{"formula": "gaseous Mn(OH)(acac)", "case": "name: (acetylacetonato)(hydroxo)manganese", "xc": "ωB97M-V//ωB97X-D3(BJ)", "O 2p character of the orbital vacated on vertical ionization [%]": 50, "Mn 3d character of the orbital vacated on vertical ionization [%]": 37, "C 2p character of the orbital vacated on vertical ionization [%]": 8, "rms radius of the orbital vacated by ionization without geometry relaxation [Å]": 1.9}